Computed values

Cs5P5Se12 [P-4, no. 81] by r2SCAN+rVV10 -> Cs 5p orbital occupancy per atom 6.0, centroid of the occupied Cs 5p PDOS (E_VBM = 0) -8.09 eV, P 3p orbital occupancy per atom 3.0, Se 4p orbital occupancy per atom 4.6, centroid of the occupied Se 4p PDOS (E_VBM = 0) -2.18 eV
C18H18O2S2 [P21/c] by r2SCAN+rVV10 -> S 3p orbital occupancy per atom 4.0, centroid of the occupied S 3p PDOS (E_VBM = 0) -2.17 eV
PuSnBr5 [P21/m] by r2SCAN+rVV10 -> Br 4p orbital occupancy per atom 5.3, centroid of the occupied Br 4p PDOS (E_VBM = 0) -2.65 eV
demicheleite-(Br) (BiSBr) by r2SCAN+rVV10 -> Bi 6s orbital occupancy per atom 1.9, centroid of the occupied Bi 6s PDOS (E_VBM = 0) -9.56 eV, Bi 6p orbital occupancy per atom 2.1, S 3p orbital occupancy per atom 4.6, centroid of the occupied S 3p PDOS (E_VBM = 0) -1.85 eV, Br 4p orbital occupancy per atom 5.4
La2Ni4InSb3 [P-4m2, no. 115] by r2SCAN -> In 5s orbital occupancy per atom 1.2, In 5s-band center vs. EF (occupied states) -5.94 eV, In 5p orbital occupancy per atom 2.2, Sb 5s orbital occupancy per atom 1.5, Sb 5s-band center vs. EF (occupied states) -10.14 eV, Sb 5p orbital occupancy per atom 3.6
Ac2MnScO6 [P4/mmm, no. 123] by r2SCAN+U -> Mn 3d orbital occupancy per atom 4.9, Mn 3d-band center vs. EF (occupied states) -4.90 eV, Sc 3d orbital occupancy per atom 1.2, Sc 3d-band center vs. EF (occupied states) -5.12 eV, Ac 6d orbital occupancy per atom 1.0, Ac 6d-band center vs. EF (occupied states) -4.98 eV
GaSnBiTe [R3m] by r2SCAN+rVV10 -> Ga 4s orbital occupancy per atom 1.2, Ga 4s-band center vs. EF (occupied states) -7.14 eV, Ga 4p orbital occupancy per atom 1.9, Sn 5s orbital occupancy per atom 1.4, Sn 5s-band center vs. EF (occupied states) -7.60 eV, Sn 5p orbital occupancy per atom 2.5
BaFe2Si2 [I4/mmm, no. 139] by r2SCAN -> Ba 5p orbital occupancy per atom 6.0, Ba 5p-band center vs. EF (occupied states) -13.45 eV, Fe 3d orbital occupancy per atom 6.9, Fe 3d-band center vs. EF (occupied states) -2.41 eV, Si 3p orbital occupancy per atom 3.4, Si 3p-band center vs. EF (occupied states) -2.72 eV
Pd2CuAs [Fm-3m, no. 225] by r2SCAN -> As 4p orbital occupancy per atom 3.5, As 4p-band center vs. EF (occupied states) -4.74 eV
ZrTa6Sn6 [P6/mmm] by r2SCAN -> Zr 4d orbital occupancy per atom 3.0, Zr 4d-band center vs. EF (occupied states) -2.06 eV, Ta 5d orbital occupancy per atom 4.1, Ta 5d-band center vs. EF (occupied states) -2.58 eV, Sn 5s orbital occupancy per atom 1.3, Sn 5s-band center vs. EF (occupied states) -8.27 eV
Sc10RuPd3 [P63/mmc, no. 194] by r2SCAN -> Sc 3d orbital occupancy per atom 1.8, Sc 3d-band center vs. EF (occupied states) -1.31 eV, Ru 4d orbital occupancy per atom 7.7, Ru 4d-band center vs. EF (occupied states) -2.56 eV, Pd 4d orbital occupancy per atom 9.3, Pd 4d-band center vs. EF (occupied states) -3.37 eV
Ba3PuZr2O9 [P-3m1] by r2SCAN+U -> Ba 5p orbital occupancy per atom 5.9, centroid of the occupied Ba 5p PDOS (E_VBM = 0) -12.03 eV, Pu 6d orbital occupancy per atom 1.5, centroid of the occupied Pu 6d PDOS (E_VBM = 0) -3.55 eV, Pu 5f orbital occupancy per atom 4.8, centroid of the occupied Pu 5f PDOS (E_VBM = 0) -1.13 eV
TaNbMn2 [Fm-3m] by r2SCAN -> Ta 5d orbital occupancy per atom 4.0, Ta 5d-band center vs. EF (occupied states) -2.81 eV, Nb 4d orbital occupancy per atom 4.3, Nb 4d-band center vs. EF (occupied states) -2.90 eV, Mn 3d orbital occupancy per atom 5.9, Mn 3d-band center vs. EF (occupied states) -1.95 eV
Sr3GaAlGe2 [Imm2, no. 44] by r2SCAN -> Ge 4s orbital occupancy per atom 1.5, Ge 4s-band center vs. EF (occupied states) -8.41 eV, Ge 4p orbital occupancy per atom 3.7, Ge 4p-band center vs. EF (occupied states) -2.09 eV
Nb3B2As [P63/mmc] by r2SCAN -> As 4p orbital occupancy per atom 3.5, As 4p-band center vs. EF (occupied states) -3.78 eV
Ni2AuAl2 [P4/mbm] by r2SCAN -> Ni 3d orbital occupancy per atom 9.0, Ni 3d-band center vs. EF (occupied states) -2.10 eV, Au 5d orbital occupancy per atom 9.6, Au 5d-band center vs. EF (occupied states) -5.24 eV, Al 3p orbital occupancy per atom 2.5, Al 3p-band center vs. EF (occupied states) -4.26 eV
AuSbTe2 [R-3m] by r2SCAN+rVV10 -> Au 5d orbital occupancy per atom 9.7, Au 5d-band center vs. EF (occupied states) -4.39 eV, Sb 5s orbital occupancy per atom 1.9, Sb 5s-band center vs. EF (occupied states) -9.20 eV, Sb 5p orbital occupancy per atom 2.9, Sb 5p-band center vs. EF (occupied states) -3.65 eV
Na4WO2N2 [P-1, no. 2] by r2SCAN -> W 5d orbital occupancy per atom 3.5, centroid of the occupied W 5d PDOS (E_VBM = 0) -3.68 eV, O 2p orbital occupancy per atom 5.1, centroid of the occupied O 2p PDOS (E_VBM = 0) -3.36 eV, N 2p orbital occupancy per atom 4.3, centroid of the occupied N 2p PDOS (E_VBM = 0) -1.43 eV
C10H17N3PbS2 [P-1, no. 2] by r2SCAN+rVV10 -> Pb 6p orbital occupancy per atom 1.3, centroid of the occupied Pb 6p PDOS (E_VBM = 0) -3.14 eV, C 2p orbital occupancy per atom 2.8, centroid of the occupied C 2p PDOS (E_VBM = 0) -6.16 eV, S 3p orbital occupancy per atom 4.5, centroid of the occupied S 3p PDOS (E_VBM = 0) -2.28 eV
CaIn [Pm-3m, no. 221] by r2SCAN -> In 5s orbital occupancy per atom 1.6, In 5s-band center vs. EF (occupied states) -5.30 eV, In 5p orbital occupancy per atom 2.7, In 5p-band center vs. EF (occupied states) -1.57 eV
NpSn2F8 [C2/m] by r2SCAN+rVV10 -> Sn 5p orbital occupancy per atom 0.7, centroid of the occupied Sn 5p PDOS (E_VBM = 0) -4.69 eV, F 2p orbital occupancy per atom 5.5, centroid of the occupied F 2p PDOS (E_VBM = 0) -4.46 eV
Cs3Mn2I8 [R-3m, no. 166] by r2SCAN+U+rVV10 -> Cs 5p orbital occupancy per atom 6.0, Cs 5p-band center vs. EF (occupied states) -7.66 eV, Mn 3d orbital occupancy per atom 5.3, Mn 3d-band center vs. EF (occupied states) -3.70 eV, I 5p orbital occupancy per atom 5.6, I 5p-band center vs. EF (occupied states) -1.45 eV
Ag2HgTcF8 [P2/m, no. 10] by r2SCAN -> Ag 4d orbital occupancy per atom 9.9, centroid of the occupied Ag 4d PDOS (E_VBM = 0) -0.99 eV, Hg 5d orbital occupancy per atom 9.8, centroid of the occupied Hg 5d PDOS (E_VBM = 0) -5.86 eV, Tc 4d orbital occupancy per atom 4.5, centroid of the occupied Tc 4d PDOS (E_VBM = 0) -3.57 eV
morinite (NaCa2Al2(PO4)2(OH)F4·2H2O) by r2SCAN -> O 2p orbital occupancy per atom 5.1, centroid of the occupied O 2p PDOS (E_VBM = 0) -2.79 eV, F 2p orbital occupancy per atom 5.7, centroid of the occupied F 2p PDOS (E_VBM = 0) -3.48 eV
Ra2AmOsO6 [Fm-3m, no. 225] by r2SCAN -> Am 6d orbital occupancy per atom 1.5, Am 6d-band center vs. EF (occupied states) -5.05 eV, Am 5f orbital occupancy per atom 6.2, Am 5f-band center vs. EF (occupied states) -1.14 eV, Os 5d orbital occupancy per atom 5.4, Os 5d-band center vs. EF (occupied states) -4.66 eV
TiPdGe [P-62m] by r2SCAN -> Ti 3d orbital occupancy per atom 2.8, Ti 3d-band center vs. EF (occupied states) -1.78 eV, Pd 4d orbital occupancy per atom 9.2, Pd 4d-band center vs. EF (occupied states) -3.86 eV, Ge 4s orbital occupancy per atom 1.4, Ge 4s-band center vs. EF (occupied states) -9.44 eV
Y2TiRuSi2 [P-4m2] by r2SCAN -> Y 4d orbital occupancy per atom 2.1, Y 4d-band center vs. EF (occupied states) -1.94 eV, Ti 3d orbital occupancy per atom 2.8, Ti 3d-band center vs. EF (occupied states) -1.98 eV, Ru 4d orbital occupancy per atom 7.4, Ru 4d-band center vs. EF (occupied states) -2.47 eV
La2CrB10 [Pbam, no. 55] by r2SCAN -> B 2p orbital occupancy per atom 2.4, B 2p-band center vs. EF (occupied states) -4.69 eV
K6ZnS4 [P63mc] by r2SCAN+rVV10 -> K 3p orbital occupancy per atom 6.0, centroid of the occupied K 3p PDOS (E_VBM = 0) -13.22 eV, Zn 3d orbital occupancy per atom 10, centroid of the occupied Zn 3d PDOS (E_VBM = 0) -5.34 eV, S 3p orbital occupancy per atom 5.4, centroid of the occupied S 3p PDOS (E_VBM = 0) -0.79 eV
Rh6Sn4B [P63/mmc, no. 194] by r2SCAN -> B 2p orbital occupancy per atom 2.3, B 2p-band center vs. EF (occupied states) -5.14 eV
Rh3In [I4/mmm, no. 139] by r2SCAN -> Rh 4d orbital occupancy per atom 8.3, Rh 4d-band center vs. EF (occupied states) -2.62 eV, In 5s orbital occupancy per atom 1.1, In 5s-band center vs. EF (occupied states) -6.83 eV, In 5p orbital occupancy per atom 2.1, In 5p-band center vs. EF (occupied states) -3.88 eV
La12MgIn3 [P4/mmm] by r2SCAN -> In 5p orbital occupancy per atom 2.1, In 5p-band center vs. EF (occupied states) -1.20 eV